Simulation summary

| formula | space group | system | functional | remark | result |
|---|---|---|---|---|---|
| Al | Fm-3m | Cd on Al's site at the top of the slip by 1/6[11-2] on (111) | PBEsol on r2SCAN geometries | not checked against measurements | segregation energy (on the site nearest the fault plane, negative if bound) -0.052 eV |
| Cu | #225 | Mo_Cu at the unstable stacking fault along the 1/6[11-2] slip path on (111) | PBEsol on r2SCAN geometries | not checked against measurements | segregation energy (on the site nearest the fault plane, negative if bound) -0.006 eV; segregation energy (on the lowest site near the fault, negative if bound) -0.008 eV |
| As1 Ga1 | #216 | Ge_Ga at the (111) intrinsic stacking fault, charge state +1 | HSE06 on r2SCAN geometries (VASP) | not checked against measurements; uncertain by about 0.005 eV from the potential step across the fault | segregation energy (on the site nearest the fault plane, negative if bound, from the side of the polar fault on which the guest's energy is lower) -0.004 eV |
| Al substituting for one Ti atom 4.2 Å beneath the Si-terminated (021) surface of C49-TiSi2 | - | axes a < c < b | r2SCAN+rVV10 on rescaled rev-vdW-DF2 geometries | the same calculation in rev-vdW-DF2 missed its lab check on pure metals; the real surface would probably be partly covered by its own adatoms; reference state: metastable, as a structure with a displaced host atom lies lower | segregation energy (from the like site 4.5 Å deep, negative if this site is favored) 0.05 eV |
| Hf | P63/mmc | Cd on Hf's site at the I2 stacking fault on (0001) | RPBE on r2SCAN geometries | not checked against measurements | segregation energy (on the site nearest the fault plane, negative if bound) -0.305 eV |
| Nb | #229 | Y_Nb at the unstable stacking fault along the 1/2[1-11] slip path on (110) | r2SCAN | not checked against measurements | segregation energy (on the site nearest the fault plane, negative if bound) -0.521 eV; change in the fault energy per 1% of sites (estimated for a dilute random solution) -15.1 mJ/m² |
| Al3Sc | Pm-3m | Ge on Al's site at the coherent twin boundary on (111), a mirror twin | r2SCAN (VASP) | not checked against measurements | segregation energy (on the site nearest the fault plane, negative if bound) -0.110 eV |
| Al1 Ru1 | #221 | chromium on an aluminum site at an antiphase domain boundary lying on (112), 1/2[11-1] translation, with the structure then moved off ideal parallel to the fault plane | PBEsol on r2SCAN geometries | not checked against measurements; this method finds another magnetic state | segregation energy (on the site nearest the fault plane, negative if bound) -0.362 eV |
| Al1 P1 | #216 | Se_P at the (111) intrinsic stacking fault, charge state +1 | r2SCAN (VASP) | not checked against measurements; uncertain by about 0.005 eV from the potential step across the fault | segregation energy (on the site nearest the fault plane, negative if bound, from the side of the polar fault on which the guest's energy is lower) 0.040 eV; segregation energy (on the lowest site near the fault, negative if bound, from the side of the polar fault on which the guest's energy is lower) -0.003 eV |
| Au | #225 | Bi_Au at the (111) intrinsic stacking fault | RPBE on rescaled r2SCAN geometries (VASP) | not checked against measurements | segregation energy (on the site nearest the fault plane, negative if bound) -0.101 eV |
| Mo | #229 | C interstitial at the (112) CTB | RPBE on r2SCAN geometries | not checked against measurements; may not be converged with the cell's size | segregation energy (on the lowest site in the fault, negative if bound) -1.201 eV |
| Ga1 N1 | #186 | Si_N at the (11-20) prismatic stacking fault, displacement vector 1/2[1-101], charge state -1 | r2SCAN | not checked against measurements | segregation energy (on the site nearest the fault plane, negative if bound) -0.514 eV |
| Ru | P63/mmc | In on Ru's site at the top of the slip by 1/3[1-100] on (0001) | RPBE on r2SCAN geometries | not checked against measurements; the reference site may not be converged | segregation energy (on the site nearest the fault plane, negative if bound) -0.806 eV |
| Ge | #194 | Hf_Ge at the (0001) I3 (T2) stacking fault, charge state 0 | PBEsol on rescaled r2SCAN geometries (VASP) | not checked against measurements | segregation energy (on the site nearest the fault plane, negative if bound) 0.107 eV; segregation energy (on the lowest site near the fault, negative if bound) 0.088 eV |
| B1 N1 | #216 | Al_B at the (111) intrinsic stacking fault, charge state 0 | PBEsol on r2SCAN geometries | not checked against measurements | segregation energy (on the site nearest the fault plane, negative if bound) -0.311 eV |
| Si | Fd-3m | Tl on Si's site at the extrinsic stacking fault on (111), charge -1 | HSE06 on r2SCAN geometries (VASP) | not checked against measurements | segregation energy (on the site nearest the fault plane, negative if bound) -0.020 eV; segregation energy (on the lowest site near the fault, negative if bound) -0.084 eV |